Calculated properties

| Compound | Symmetry | Case | Method | Remark | Result |
|---|---|---|---|---|---|
| 4H-silicon carbide | - | oxygen atom occupying a carbon lattice site neighboring a carbon vacancy, on a hexagonal C lattice site and a quasi-cubic C lattice site, respectively, total spin moment 0 μB in the +2 charge state and 1 μB in the +1 charge state | DD-r²SCAN + one-dimensional multiphonon theory with HSE06 coupling | from an extrapolated curve; other routes probably dominate; such values missed their lab check badly, and real capture can be far faster | direct multiphonon capture cross-section at 300 K (electron capture at charge +2) 1.7e-23 cm² |
| IGZO (InGaZnO4) | P2/m, No. 10 | gallium antisite on the zinc site neighboring an oxygen interstitial, cation-ordered cell, M = 1 μB at charge 0, M = 0 μB at charge -1 | r²SCAN + one-dimensional multiphonon theory with HSE06 coupling | one charge is never the lowest (negative U); depends on where the coupling is taken; such values missed their lab check badly, and real capture can be far faster | direct multiphonon capture cross-section at 300 K (electron capture at charge 0) 4.3e-17 cm² |
| wurtzite gallium nitride | P6_3mc, No. 186 | beryllium atom occupying a gallium lattice site neighboring a calcium atom occupying a gallium lattice site, M_tot = 1 μ_B at q = +1, M_tot = 0 μ_B at q = 0 | r²SCAN + one-dimensional multiphonon theory with HSE06 coupling | one charge would lose its carrier to a band; other routes probably dominate; such values missed their lab check badly, and real capture can be far faster | direct multiphonon capture cross-section at 300 K (electron capture at charge +1) 4.4e-20 cm² |
| bixbyite indium oxide | - | selenium atom occupying an oxygen lattice site, M_tot = 1 μ_B at q = +5, M_tot = 0 μ_B at q = +4 | r²SCAN + one-dimensional multiphonon theory with HSE06 coupling | it has rearranged away from the named sites; one charge is never the lowest (negative U); an unsure charge correction; one charge would lose its carrier to a band; from an extrapolated curve; other routes probably dominate; such values missed their lab check badly, and real capture can be far faster | direct multiphonon capture cross-section at 300 K (electron capture at charge +5) 2e-20 cm² |
| rutile SnO2 | P42/mnm | N on O's site, net spin 0 μB at charge +5 and 1 μB at charge +4 | HISS + one-dimensional multiphonon theory with HSE06 coupling | it has rearranged away from the named sites; the same atoms are lower as another defect; an unsure charge correction; from an extrapolated curve; other routes probably dominate; such values missed their lab check badly, and real capture can be far faster | direct multiphonon capture cross-section at 300 K (electron capture at charge +5) 1.7e-19 cm² |
| beta-Si3N4 | P63/m | Ge on Si's site next to Hf on Si's site, net spin 1 μB at charge -1 and 0 μB at charge -2, in a metastable form at charge -2 | DD-r²SCAN + one-dimensional multiphonon theory with HSE06 coupling | one charge is never the lowest (negative U); such values missed their lab check badly, and real capture can be far faster | direct multiphonon capture cross-section at 300 K (electron capture at charge -1) 8e-17 cm² |
| antiferrodistortive strontium titanate | - | ruthenium atom occupying a titanium lattice site, M_tot = 3 μ_B at q = +1, M_tot = 2 μ_B at q = 0 | r²SCAN + one-dimensional multiphonon theory with HSE06 coupling | depends on the cell's size; may include a distortion of the host itself; depends on where the coupling is taken; such values missed their lab check badly, and real capture can be far faster | direct multiphonon capture cross-section at 300 K (hole capture at charge 0) 3.8e-18 cm² |
| monoclinic HfO2 | P21/c | N on O's site next to a vacancy of O, on the O site with 4 Hf neighbours at a mean 2.20 Å and the O site with 3 Hf neighbours at a mean 2.08 Å, net spin 0 μB at charge +1 and 1 μB at charge 0 | HISS + one-dimensional multiphonon theory with HSE06 coupling | other routes probably dominate; such values missed their lab check badly, and real capture can be far faster | direct multiphonon capture cross-section at 300 K (electron capture at charge +1) 4.1e-16 cm² |
| ordered Hf0.5Zr0.5O2 | Pc, No. 7 | titanium atom occupying a hafnium lattice site, M_tot = 0 μ_B at q = 0, M_tot = 1 μ_B at q = -1 | DD-r²SCAN + one-dimensional multiphonon theory with HSE06 coupling | from an extrapolated curve; such values missed their lab check badly, and real capture can be far faster | direct multiphonon capture cross-section at 300 K (electron capture at charge 0) 3.7e-18 cm² |
| monoclinic ZrO2 | P21/c | N on O's site, on the O site with 3 Zr neighbours at a mean 2.09 Å, net spin 1 μB at charge 0 and 0 μB at charge -1, in a metastable form at charge -1 | r²SCAN + one-dimensional multiphonon theory with HSE06 coupling | one charge is never the lowest (negative U); other routes probably dominate; such values missed their lab check badly, and real capture can be far faster | direct multiphonon capture cross-section at 300 K (electron capture at charge 0) 3.2e-23 cm² |
| zinc-blende ZnSe | F-43m | interstitial Se, net spin 1 μB at charge +1 and 0 μB at charge 0 | r²SCAN + one-dimensional multiphonon theory with HSE06 coupling | from an extrapolated curve; such values missed their lab check badly, and real capture can be far faster | direct multiphonon capture cross-section at 300 K (hole capture at charge 0) 2.8e-16 cm² |
| bixbyite yttrium oxide | - | titanium atom occupying an yttrium lattice site, 6-coordinate Y site, mean Y–O bond length 2.28 Å, spin-only moments 1 μB (charge 0) and 2 μB (charge -1) | HSE06 + one-dimensional multiphonon theory | other routes probably dominate; such values missed their lab check badly, and real capture can be far faster | direct multiphonon capture cross-section at 300 K (electron capture at charge 0) 1.3e-19 cm²; direct multiphonon capture cross-section at 150 K (electron capture at charge 0) 6.7e-20 cm²; direct multiphonon capture cross-section at 450 K (electron capture at charge 0) 2.5e-19 cm²; direct multiphonon capture coefficient at 300 K (electron capture at charge 0) 2.1e-12 cm³/s; activation energy of the capture cross-section near 300 K (electron capture at charge 0) 0.04 eV |
| wurtzite ZnO | P63mc | Cu on Zn's site next to a vacancy of Zn, net spin 2 μB at charge -1 and 1 μB at charge -2, in a metastable form at charge -1 | HISS + one-dimensional multiphonon theory with HSE06 coupling | other routes probably dominate; such values missed their lab check badly, and real capture can be far faster | direct multiphonon capture cross-section at 300 K (electron capture at charge -1) 8.3e-22 cm² |
| wurtzite aluminum nitride | - | scandium atom occupying an aluminum lattice site neighboring an aluminum vacancy, M_tot = 2 μ_B at q = -1, M_tot = 1 μ_B at q = -2 | HISS + one-dimensional multiphonon theory with HSE06 coupling | from an extrapolated curve; other routes probably dominate; such values missed their lab check badly, and real capture can be far faster | direct multiphonon capture cross-section at 300 K (hole capture at charge -2) 2e-22 cm² |
| alpha-Al2O3 | R-3c | Si on Al's site next to interstitial H, net spin 1 μB at charge +1 and 0 μB at charge 0, in a metastable form at charge +1 | DD-r²SCAN + one-dimensional multiphonon theory with HSE06 coupling | one charge is never the lowest (negative U); other routes probably dominate; such values missed their lab check badly, and real capture can be far faster | direct multiphonon capture cross-section at 300 K (electron capture at charge +1) 2e-16 cm² |
| hexagonal lanthanum oxide | P-3m1, No. 164 | chromium atom occupying a lanthanum lattice site, M_tot = 2 μ_B at q = +1, M_tot = 3 μ_B at q = 0 | HSE06 + one-dimensional multiphonon theory | the host also self-traps holes; from an extrapolated curve; such values missed their lab check badly, and real capture can be far faster | direct multiphonon capture cross-section at 300 K (hole capture at charge 0) 4.4e-19 cm²; direct multiphonon capture cross-section at 150 K (hole capture at charge 0) 7.8e-20 cm²; direct multiphonon capture cross-section at 450 K (hole capture at charge 0) 1.9e-18 cm²; direct multiphonon capture coefficient at 300 K (hole capture at charge 0) 3.4e-12 cm³/s; activation energy of the capture cross-section near 300 K (hole capture at charge 0) 0.09 eV |